| Crystal | Method | Remark | Migration barrier of the Au vacancy [eV] | Migration barrier of the Au self-interstitial [eV] |
|---|---|---|---|---|
| Au self-diffusion in bulk fcc Au | RPBE | the same calculation in r2SCAN missed its lab check | 0.46 | 0.02 |